Formula & System & Method & Remark & Reaction energy relative to isolated adsorbed species, without coadsorbate interactions [eV] \\
\hline
elementary step Si$_2$H$_6$_ad → 2 SiH$_3$_ad on Mo(110) with a F precoverage of 7.1 × 10¹⁴ atoms/cm² & lateral cell area: 1.12 nm² & optB88-vdW//rev-vdW-DF2 & not checked against measurements; the layer rearranges into a higher form than its reference, and a lower one may exist; an adsorbate has partly split; an adsorbed state may be short-lived; it may split as it lands & -0.71 \\
CHCHC(O)CHCCHC + O → CCHC(O)CHCCHC + OH reaction with all species adsorbed on Ru(0001) & - & optB88-vdW//rev-vdW-DF2 & not checked against measurements & 0.38 \\